Calculated properties

* amorphous In-Ga oxide (In:Ga = 2:1), O atom (bonded to 2 In and 2 Ga; 3.15 Å from the defect) at an O vacancy (charge 0; the missing O was bonded to 2 In and 1 Ga; nearest metals Ga at 1.5 Å, In at 1.9 Å, In at 2.4 Å, In at 3.2 Å and Ga at 3.3 Å): r2SCAN (remark: such values missed their lab check; a learned potential made the glass) electric quadrupole coupling constant C_Q of the O-17 nucleus 4.84 MHz, electric field gradient asymmetry parameter 0.74
* TiN(100) with one N at 4.3 Å depth replaced by Co: rev-vdW-DF2 (remark: a lower state may have been missed; a lower magnetic state may have been missed) height of Co relative to the top atomic plane of the clean surface -4.22 Å, off-center displacement of Co 0.08 Å, closest cobalt–titanium contact distance 2.22 Å, atoms-in-molecules (AIM) charge of cobalt -1.18 e, maximum atomic displacement d_max in the host 0.23 Å
* reaction Al(acac)I* → Al(acac)* + I* on Al/Cu-terminated η2-CuAl(001) (axes b < c < a), acac: acetylacetonate: optB88-vdW//rev-vdW-DF2 (remark: this method puts whole depositions too far uphill) reaction energy at infinite separation of the adsorbed species 0.36 eV
* ZrHfO4 [P-1], Rh dopant on a Hf site, alloy with ordered site occupancies: r2SCAN (remark: the spin is unsure) number of unpaired electrons (q = +2) 3, number of unpaired electrons (q = +1) 2, number of unpaired electrons (q = 0) 1, number of unpaired electrons (q = -1) 0.0, number of unpaired electrons (q = -3) 0.0, number of unpaired electrons (q = -5) 0.0
* bare monoclinic HfO2(001), C atom (bonded to 2 H, O and C; one of 4 alike) of intact adsorbed Si(OEt)4, coverage 0.95 per nm²: r2SCAN+rVV10 (remark: the surface is metastable, as it has a lower form; partly dissociated, with a bond stretched by over 18%; at best metastable, as a reacted form is lower) shortest C–H bond length 1.09 Å, longest C–H bond 1.10 Å, internuclear distance of the carbon-oxygen bond 1.43 Å, C–C bond length 1.51 Å, height along the surface normal, measured from the adsorbate-free slab's topmost heavy atom 2.4 Å
* Ir [Fm-3m], Ga randomly substituted for Ir, defect-to-lattice-site ratio 2.9:100: r2SCAN on PBEsol geometries estimated relative weight of Ir states in the Fermi-level PDOS 100 %, estimated relative weight of Ga states in the Fermi-level PDOS 0.0 %
* c-BN, Mg interstitial, neutral defects at 1e20 cm⁻³: PBEsol (partly with r2SCAN force constants) + T-matrix and Boltzmann transport (remark: the same calculation in r2SCAN missed its lab check; from a small supercell, whose images affect the defect strongly) phononic thermal conductivity kph at 200 K 455 W m-1 K-1, phononic thermal conductivity kph at 400 K 221 W m-1 K-1, phononic thermal conductivity kph at 600 K 190 W m-1 K-1
* reaction Ni(CH2CHCH2)(Cp)* → Ni(CH2CHCH2)* + (Cp)* on Si-terminated NiSi2(111) precovered with 7.8 Cl per nm², A = 1.15 nm²: r2SCAN+rVV10//rev-vdW-DF2 (remark: the same calculation in rev-vdW-DF2 missed its lab check on clean surfaces' barriers; the surface itself rearranges; the layer rearranges into a higher form than its reference, and a lower one may exist; DFT didn't follow the whole path; it binds differently on the clean surface; the clean surface's value is doubtful) change in transition-state energy from the clean surface, with both energies relative to the gas 3.39 eV
* a-In–Ga–Zn–O with cation ratio In:Ga:Zn = 2:1:3, O atom (bonded to 1 In and 3 Zn at 1.95 to 2.13 Å), sample 6, generated by quenching, no defect introduced: r2SCAN with semicore states (remark: such values missed their lab check; a learned potential made the glass) electric quadrupole coupling constant C_Q of the O-17 nucleus 2.56 MHz
* amorphous oxide of In and Zn in the atomic ratio 1:1, In atom (bonded to 6 O at 2.14 to 2.37 Å), sample 6, generated by quenching, no defect introduced: r2SCAN with semicore states (remark: such values missed their lab check, which had only other elements; a learned potential made the glass) C_Q (e²qQ/h) of ¹¹⁵In -135 MHz
* ZnEt2 adsorbed on hydroxylated α-Al2O3(1-102), with 4.1 terminal OH and 4.1 bridging OH per nm², associative (non-dissociative) adsorption at 0.82 nm⁻²: r2SCAN+rVV10 (remark: not checked against measurements) adsorption energy, negative when adsorption is favourable -1.46 eV
* α-cristobalite SiO2(101) with 4.9 single silanols per nm², C atom (in C4H10AlO3; bonded to 2 H, C and Al; one of 2 alike) of the adsorbed product of the step O-AlEt2* + O3 → O-AlEt(CH2CH2-OOOH)* (earlier: AlEt3 monomer binds at O-H and loses Et as C2H6), coverage 0.61 per nm²: r2SCAN ΔSCF on r2SCAN+rVV10 geometries (remark: not checked against measurements; the product may have lower forms) core-level shift (CLS) of C 1s relative to carbon bonded to 2 H, one C and one Al in the free AlEt3 molecule -0.22 eV, C 1s initial-state shift vs. C bonded to 2 H, C and Al in gas-phase AlEt3 0.36 eV, final-state effect on the C 1s core-level binding-energy shift relative to C bonded to 2 H, C and Al in gas-phase Al(C2H5)3 -0.58 eV
* gaseous BaS, name: barium monosulfide: binary-encounter-Bethe (BEB) theory on G0W0 levels//ωB97X-D3(BJ) (remark: not checked against measurements; too low, as an outer core shell is left out) σ_ion (total, electron impact, 50 eV) 16.6 Å², σ_ion (total, electron impact, 70 eV) 14.9 Å², σ_ion (total, electron impact, 100 eV) 12.8 Å², σ_ion (total, electron impact, 200 eV) 8.51 Å², σ_ion (total, electron impact, 500 eV) 4.38 Å², σ_ion (total, electron impact, 1000 eV) 2.51 Å²
* vacant O site near the interface of (001)-oriented monoclinic ZrO2 on amorphous SiO2, m-ZrO2, 2.6 Å from interface 2, 4×Zr coordination: HSE06 (remark: one site in one model; this method missed its lab check) Hubbard U of the defect level, U_eff, with q = +1 as the middle charge state 0.17 eV
* Ge(001)-(2×1) with all other surface sites capped by H, reaction CH3* + H* → CH4(g) (recombinative desorption) at neighbouring atoms of two dimers in one row (Ge-CH3 and Ge-H), surface supercell of 2.56 nm²: HSE06-D3(BJ)//r2SCAN+rVV10 (remark: not checked against measurements) reaction energy with products at infinite separation 1.32 eV, E_rxn, adsorbed final state, no desorption 1.12 eV, desorption energy E_des (gaseous product) 0.20 eV
* monolayer SnSSe on monolayer SnS2, Se-Sn-S from the bottom, in AbC CbA stacking, anion positions in capital letters, lowest plane first, strained to remove the lattice mismatch: rev-vdW-DF2 (remark: not checked against measurements; sensitive to the choice of valence shells) total energy minus that of the AbC AcB-stacked structure 87.35 meV per unit cell, interlayer gap Δz between the interfacial atomic planes 3.754 Å
* Mo [Im-3m], ordered alloy with vanadium at a site fraction x = 1/16 on the molybdenum sublattice, Mo15V cell in Pm-3m, no net charge, uniaxial-stress tension in [100], other stress components zero: r2SCAN true stress in tension at 1% strain 3.99 GPa, true stress in tension at 2.5% strain 9.49 GPa, true stress in tension at 5% strain 17.7 GPa, true stress in tension at 7.5% strain 24.6 GPa, true stress in tension at 10% strain 29.2 GPa, true stress in tension at 12.5% strain 31.0 GPa
* GaN, S dopant on a N site paired with a Mn dopant on a Ga site, spin-polarized, total moment 4 μB at charge state +1 and 5 μB at charge state 0, not the lowest-energy structure but a metastable one at charge state +1: HSE06 (remark: such values missed their lab check) 0 K emission peak width (FWHM) for capture of a CBM electron by the +1 charge state 0.48 eV
* Cu2O [Pn-3m], Cl on O's site next to Cl on O's site, in its lowest form at each charge: HSE06 (remark: not checked against measurements) (0/−1) defect level above the top of the valence band 1.28 eV, ∂(ε(0/-1) − E_VBM)/∂P -4 meV/GPa, pressure coefficient of the depth of the (0/-1) charge transition level below the conduction band edge 28 meV/GPa
* Ge–Ge bond rupture on H₂O attack in aqueous medium (germanium represented by the cluster GeH2(GeH3)–GeH3), no added explicit water, 1 mol L⁻¹ etchant, direct reaction path bypassing any adduct: B3LYP-D4/C-PCM (remark: this method missed its lab check; ωB97M-V's barriers for Ge and SiGe are far above those from measured etch rates) rise in G at 25 °C evaluated between the same two points as the ωB97M-V barrier 201.9 kJ mol⁻¹
* reaction Hf(CH3)(Cp)* → Hf(Cp)* + CH3* on Hf/N-terminated HfN(100): harmonic transition-state theory on RPBE//rev-vdW-DF2 log10 of the rate constant of the forward reaction in s⁻¹ at 200 °C 2.6, log10 of the rate constant of the forward reaction in s⁻¹ at 300 °C 4.4, log10 of the rate constant of the forward reaction in s⁻¹ at 400 °C 5.7, log10 of the site-normalized backward rate constant in s⁻¹ at unit coverages, 300 °C 5.3
* β-Si3N4, Mg dopant on a Si site paired with a Hf dopant on a Si site, lowest-energy configuration for each charge state: r2SCAN (remark: the supercell may bias an open shell's anisotropy; not checked against measurements) lowest of the three principal elastic dipole components, charge -1, Fermi level pinned to the VBM (positive = lattice dilation) 17.8 eV, intermediate principal value of the force dipole tensor (elastic dipole, positive for dilation of the crystal) in the -1 charge state, EF at the valence band top 37.4 eV, P1 in the -1 charge state for EF = Ev (elastic dipole principal values ordered P1 ≥ P2 ≥ P3, positive for dilatation of the crystal) 39.8 eV
* bare Si0.5Ge0.5(100) in the p(2×2) buckled-dimer reconstruction, Cl atom (bonded to Si, and to Si of the surface) of intact adsorbed SiMe3Cl, coverage 0.82 × 10¹⁴ cm⁻²: HSE06 ΔSCF on r2SCAN+rVV10 geometries (remark: its lab check passed, but had no case like this; one random arrangement of the alloy; at best metastable, as a reacted form is lower) EB(Cl 2p3/2) (adsorbate-free surface E_vac = 0, calibrated to one experimental line) 205.18 eV
* first intermediate of the wet-etch step in which aqueous NH2O⁻ breaks the Si-Si bond of SiH(SiH3)(OH)-SiH3 (cluster model of silicon), 3 further explicit waters, etchant at 1 mol/L, associative path; at this point: adduct: B3LYP-D4/C-PCM Si-Si bond distance (bond to the leaving group) 2.362 Å
* Nb(CH3)3Cl2* → Nb(CH3)2Cl2* + CH3* on Si-terminated NbSi2(10-12) with 13.7 preadsorbed Si atoms/nm², A = 1.53 nm²: RPBE//rev-vdW-DF2 (remark: an adsorbed state may be short-lived; a ligand has nearly left the adsorbed molecule; the layer has a lower arrangement that the search missed; the barrier may be too high, as the path starts above the reactants' lowest state; the reactant is unbound in this method, so this means little) activation energy from the adsorbed reactant 1.08 eV
* AlSc [Pm-3m], vacancy-assisted Sn migration, replacing aluminum, with an aluminum-site vacancy as its partner: r2SCAN (remark: not checked against measurements) solute–vacancy binding enthalpy at 0 K (positive when the pair is bound) 0.22 eV
* wurtzite ZnO with Zr on 2.08% of the cation sites and compensating vacancies on 2.08% of the cation sites, stress-free, one quasi-random Zn46ZrO48 cell: r2SCAN+rVV10 average Bader charge of Zn 1.29 e, average Bader charge of Zr 2.58 e, average Bader charge of O -1.29 e
* a-In–Ga–Zn–O with cation ratio In:Ga:Zn = 10:1:1, In atom (with a share of the trapped electrons; neighbours O at 2.07, 2.13 and 2.13 Å; H at 2.34 Å; nearest metal In at 2.97 Å; 1.66 Å from the defect) at an O vacancy with one H 3.6 Å away (charge -1; as H on metal; the missing O was bonded to 3 In and 1 Zn; the metals nearest to the vacant site are In at 1.7 Å, In at 2.0 Å, In at 2.3 Å, In at 3.5 Å and In at 3.9 Å): r2SCAN (remark: not checked against measurements; a learned potential made the glass; it may ionize in a larger cell; metals trap two of the electrons, and in HSE06 such forms are almost never as stable as charge +1; without the cell's charged background, about 0.2 eV higher per unit of positive charge; with the core hole its sign may differ) ΔEB(In 1s, initial state) with respect to the pristine-film In average 0.54 eV, In 1s binding energy shift without final-state effects, relative to the same atom in the absence of the defect 0.49 eV
* Ru [P63/mmc], N-O pair (interstitial N and interstitial O), 96-site supercell, 4.14 Å apart, sharing no host neighbours, N beside 6 Ru, O beside 4 Ru: PBEsol on rescaled r2SCAN geometries (remark: not checked against measurements) binding energy (positive for attraction) 0.017 eV
* amorphous GeSe2, reaction Ge-Se + HCl → Ge-Cl + H-Se of one molecule with one Ge-Se bond, mean over 3 typical bonds: r2SCAN+rVV10 (remark: barely checked against measurements; a learned potential made the glass; probably about 0.2 eV too low, to judge by coupled cluster on molecules) TS energy (relative to the isolated molecule and bare glass) 1.01 eV, reaction barrier measured from the molecule's most stable state beside the bond 0.90 eV
* Al solute at the Σ5(210)[001] STGB in bcc W, 1 solute atom per 0.90 nm²: PBEsol (remark: only its sign in r2SCAN was checked against measurements) free-surface minus interface segregation energy per solute atom (Rice-Wang, negative = embrittling), with the most stable site on either fracture surface -1.24 eV
* Al(C2H5)F2···HF precursor complex on the gas-phase protolysis pathway to AlF3 + C2H6, calculated as a singlet: PBE0-D3(BJ)//ωB97X-D3(BJ) (remark: not checked against measurements) H − H(separated reactants) at 298 K -51.4 kJ mol⁻¹